DFT results

formula, symmetry, functional, result
KTm(SO4)2, C2/m, r2SCAN, ΔEf -2.27 eV per atom
cubic Eu3TlC (europium thallium carbide), Pm-3m, r2SCAN, magnetization M 0.00 Bohr magnetons per atom
trigonal ScGaN2 (scandium gallium nitride), P3m1, r2SCAN, ρ 5.06 g/cm^3; E_hull (compound itself excluded from the hull) 191 meV/atom; cohesive energy 5.34 eV per atom
trigonal Ca3CdPb2 intermetallic, P-3m1, PBE, ρ 6.04 g/cm^3; E_hull (compound itself excluded from the hull) 16 meV/atom; cohesive energy 2.56 eV per atom; Fermi-level density of states 0.49 per eV per atom